Computed values

r²SCAN run on Pb₂AuI₇ (lead gold iodide) [P-1, triclinic], neutral iodine self-interstitial, 30-atom cell finished: largest displacement of a host atom = 0.255 Å
PET-OMAD-S (machine-learned potential) run on intermetallic TaW₄Mo [P-3m1, trigonal] finished: E_form = -0.06 eV atom⁻¹
LDA (VWN) run on Sn₃AsTe₂ [I4/mmm, tetragonal] (remark: doubtful) finished: density of electronic states g(E) within roughly 0.2 eV on either side of the Fermi level = 0.460 states/eV per atom
r²SCAN run on SrCa3Au8Al4 [Imm2] finished: mean nearest-neighbour (NN) distance of strontium for a coordination number of 8 = 3.244 Å
PBEsol run on NbAu2 [P6/mmm], Ti substituting for Au, 1 in 18 (remark: doubtful) finished: total magnetization of the cell = 1.071 μB
r²SCAN run on Mn₂Cr₃AlSe₈ (manganese chromium aluminum selenide) [R-3m, rhombohedral], neutral manganese vacancy, 28-atom cell finished: average nearest-neighbor outward relaxation at the defect site = -0.034 Å, largest displacement of a host atom = 0.163 Å
LC-ωPBE run on Ga₄NP₃ [R3m, rhombohedral], silicon dopant on a phosphorus site (site 2 of 3), 1 in 12 (remark: doubtful) finished: total magnetization of the cell = 0.001 μB, largest on-site spin moment = 0.001 μB
PBEsol run on intermetallic Co₂PdNi₃ [C2/m, monoclinic] finished: softest optical mode frequency at q = 0 (negative if unstable) = 124.6 1/cm
HSE06 run on HfTi₄NbN₆ (hafnium titanium niobium nitride) [Pm, monoclinic], neutral nitrogen vacancy (next to 1 Hf and 5 Ti), 24-atom cell, from the pure elements (remark: doubtful: it includes the strain energy of another functional's geometry) finished: formation energy E_f = 2.63 eV
r²SCAN run on Hf₂AsP [R-3m, rhombohedral] finished: lattice constant a = 3.740 Å, c = 18.59 Å
PBEsol run on Ag₃Ni₃TeO₈ [C2/m, monoclinic], neutral silver vacancy (site 2 of 2), 30-atom cell finished: density of electronic states g(E) within roughly 0.4 eV on either side of the Fermi level = 0.328 states/eV per atom, total magnetization of the cell = 9 μB, largest on-site spin moment = 1.278 μB
r²SCAN run on Ba4Sr3Ca2 [C2/m] finished: density of electronic states g(E) within roughly 0.2 eV on either side of the Fermi level = 1.412 states/eV per atom
HSE06 run on YScTi₂O₇ (yttrium scandium titanium oxide) [C2, monoclinic], nitrogen dopant on an oxygen site (site 3 of 4), 14.3% N finished: calculated largest gap near EF = 2.078 eV, calculated energy gap between occupied and unoccupied states = 1.996 eV, total magnetization of the cell = 1 μB, largest on-site spin moment = 0.567 μB
SOGGA run on InGa₅N₅Sb [P3m1, trigonal], phosphorus dopant on a nitrogen site (site 3 of 5), 1 in 15 (remark: doubtful: it includes the strain energy of another functional's geometry) finished: energy of substitution = 0.89 eV
PBEsol run on SbAlTe₃ [P-1, triclinic], (100) slab, 8.1 Å film finished: E_surf = 0.13 J m⁻²
LDA run on ScCo₆Ge₆ (scandium cobalt germanide) [P6/mmm, hexagonal] finished: density of electronic states g(E) within roughly 0.4 eV on either side of the Fermi level = 0.721 states/eV per atom
r²SCAN run on intermetallic Mg₄La₂IrRh [Amm2, orthorhombic], (010) slab, 8.3 Å film finished: E_surf = 0.98 J m⁻²
HSE06 run on intermetallic LaYAgCu [P4mm, tetragonal], (110) slab, 10.0 Å film (remark: doubtful: it includes the strain energy of another functional's geometry) finished: E_surf = 0.91 J m⁻²
r²SCAN run on Ag₄TeSe₅ [I4/m, tetragonal], (110) slab, 6.2 Å film finished: electron work function = 5.34 eV
PET-OMat-S (machine-learned potential) run on V₃B₂ (vanadium boride) [P4/mbm, tetragonal], (100) slab, 8.5 Å film finished: E_surf = 3.76 J m⁻²
EAM (force field) run on intermetallic AgCu₃Al₃ [R3m, rhombohedral] finished: C44 = 31.83 GPa, Poisson's ratio from the Hill-averaged bulk and shear moduli = 0.359, longitudinal sound velocity vl (polycrystalline) = 4.766 km s⁻¹, speed of sound (shear waves, polycrystal) = 2.237 km s⁻¹, Debye temperature ΘD from the average sound velocity = 304.8 K
r²SCAN run on Ni7Al [I4/mmm], (100) surface, 5.2 Å film finished: electron work function = 4.86 eV
BEEF-vdW run on FrLuSe₂ (francium lutetium selenide), (11-20)-oriented film, about 8 Å thick (on the ordered crystal's own axes), with Cs for the outermost Fr finished: electron affinity = 2.44 eV
HSE06 run on Sc₆Sb₅Se [C2/m, monoclinic], neutral antimony vacancy (site 1 of 3), 36-atom cell, from the pure elements (remark: doubtful: it includes the strain energy of another functional's geometry) finished: formation energy E_f = 3.45 eV